DFT results

beta-silicon nitride, interstitial Ir atom, charge -2, spin 1/2, about C3h symmetry, nucleus: Si with 4 N at 1.73 to 1.75 Å, 3.09 Å from the atom with the most spin, mean of 6 alike by HSE (remark: this charge is never the stable one; the isotropic part lacks core polarization) -> isotropic ²⁹Si hyperfine coupling a 2.15 MHz, axial ²⁹Si hyperfine coupling b (A∥ = a + 2b) -0.34 MHz